formula	space group	method	calculated energy band gap [eV]
trigonal In2GaP2Bi	P3m1, no. 156	LDA	0.0
monoclinic TaAlO4	C2/c, no. 15	WC	3.2